[hybrid DFT (HSE06)] barium strontium telluride (BaSrTe2) [P4/mmm], (110)-oriented surface, 10.2 Å thin film: avg. NN distance rNN = 3.375 angstrom, extent of the slab's atomic coordinates along the surface normal = 7.067 angstrom, shortest nearest-neighbor distance = 3.261 angstrom
[DFT-PBEsol] copper antimonide (Cu3Sb) [Pm-3m]: calculated band gap Eg = 0.00 eV
[mBEEF] Zr2Pd9Zn intermetallic [P4/mmm]: average DOS within approximately ±0.4 eV of the Fermi level = 0.489 states/eV per atom
[SOGGA] SrAg6Zn6 intermetallic [C2/m], Al at the Zn position (site 1 of 2), sublattice concentration 1/12 (remark: doubtful: it includes the strain energy of another functional's geometry): substitution energy E_sub = -0.12 eV
[r2SCAN+D3(BJ)] TiSnSe4 [C2/m] (remark: doubtful: it includes the strain energy of another functional's geometry): heat of formation = -0.78 eV/atom
[hybrid DFT (HSE06)] magnesium vanadium iodide (MgVI4), neutral vacancy on the I sublattice (next to 2 Mg and 1 V) in a sheet, 36 atoms/cell: calculated widest gap in the density of states around EF = 1.430 eV, calculated energy gap between occupied and unoccupied states = 1.430 eV, net magnetic moment of the simulation cell (spin only) = 19 Bohr magnetons, maximum spin magnetic moment on a single atom = 3.139 Bohr magnetons
[hybrid DFT (HSE06)] LaYIn6 intermetallic [P4/mmm], K at the La position, sublattice concentration 1/4: substitution energy E_sub = 2.70 eV
[r2SCAN+rVV10] RuTlF6 [R-3], Co substituting for Ru, 1 in 4 (remark: doubtful: the run may have ended in a false, metastable or unconverged electronic or spin state): substitution energy E_sub = 2.47 eV
[DFT-PBEsol] CaMg5Sc4 intermetallic [P4/mmm], Lu at the Sc position (next to 8 Mg and 6 Sc), sublattice concentration 1/16: substitution energy E_sub = 0.04 eV
[DFT (r2SCAN)] D019 InTi3, (10-10)-oriented surface, 15.2 Å thin film: average DOS within approximately ±0.2 eV of the Fermi level = 1.170 states/eV per atom
[vdW-DF-C09] Hf2Zr3S7Se3, V substituting for Hf (next to 2 S and 4 Se) in a sheet, 1 in 4: calculated energy gap between occupied and unoccupied states = 0.042 eV
[AM05] AgAuSn [F-43m], neutral Au-on-Sn antisite, 24-atom cell: average DOS within approximately ±0.4 eV of the Fermi level = 0.373 states/eV per atom
[MACE-MPA-0 (machine-learned potential)] AgCu2Al [Pmmn]: cell volume per atom = 14.0 A^3/atom
[hybrid DFT (HSE06)] Heusler AlCu2Sc, neutral antisite Al on the Cu sublattice, 32-atom cell, chemical potentials of the pure elements (remark: doubtful: it includes the strain energy of another functional's geometry): ΔEf = 0.26 eV
[SevenNet-l3i5 (machine-learned potential)] Te4O9 [R-3], I substituting for Te (6-fold site), 1 in 8 (remark: doubtful: it includes the strain energy of another functional's geometry): substitution energy E_sub = 2.98 eV
[optB86b-vdW] Mg4Bi3 [I-43d]: average DOS within approximately ±0.4 eV of the Fermi level = 0.500 states/eV per atom
[DFT (r2SCAN)] titanium niobium germanide (Ti2NbGe2) [P4/mbm]: average DOS within approximately ±0.4 eV of the Fermi level = 0.505 states/eV per atom
[DFT (r2SCAN)] scandium bismuth oxide (ScBiO3) [P21/c], (100)-oriented surface, 13.0 Å thin film: E_vac − E_VBM = 5.97 eV
[PET-MAD-S 1.6 (machine-learned potential)] SrMg2Pt intermetallic [R3m] (remark: without LO-TO splitting): highest-frequency Γ mode without LO–TO splitting = 319 cm-1
[PET-OMat-S (machine-learned potential)] barium titanium nickel arsenide (BaTiNiAs2) [I-4m2]: modulus of rigidity (Hill average) = 29.83 GPa, polycrystalline Young's modulus (Hill) = 76.86 GPa, elastic stiffness constant C11 = 103.8 GPa, elastic stiffness constant C12 = 39.16 GPa, elastic stiffness constant C13 = 45.77 GPa, elastic stiffness constant C33 = 78.49 GPa
[DFT-PBEsol] CaCu2GeSe4 [I-42m], (100) surface, 15.2 Å film: E_vac − E_VBM = 4.86 eV
[PET-OMat-S (machine-learned potential)] chalcopyrite CuInS2 [I-42d], Hf substituting for In, 1 in 8: substitution energy E_sub = -1.34 eV
[DFT (LDA)] Sn5BiSe6 [C2/m] (remark: doubtful: it includes the strain energy of another functional's geometry): heat of formation = -0.38 eV/atom
[DFT (r2SCAN)] Zn3HgSe2Te2 [P3m1], Sb at the Se position (next to 4 Zn), sublattice concentration 1/8: substitution energy E_sub = 1.92 eV